Simulation summary

According to r2SCAN+D3(BJ), triclinic Ga2AsPS6Se2 [P1] (remark: doubtful: it includes the strain energy of another functional's geometry) has an energy of mixing ΔE_mix (reference states: GaAsS3Se and GaPS3Se, both in space group P1) of 1.032 meV/atom.